DFT results

formula	space group	case	theory	remark	surface formation energy [J/m^2]
antifluorite dimagnesium germanide	Fm$\bar{3}$m	(111) face, 14.7 Å film	PBEsol	-	0.65
INi$_2$P	Cm	(010) face, 7.4 Å film	LDA	doubtful: it includes the strain energy of another functional's geometry	0.68
AlAsIn$_2$P$_2$	P3m1	(11$\bar{2}$0) face, 4.1 Å film	SCAN	doubtful: it includes the strain energy of another functional's geometry	0.57
YLuO3	P63/mmc	(11-20) surface, 3.6 Å film	PBEsol	-	1.08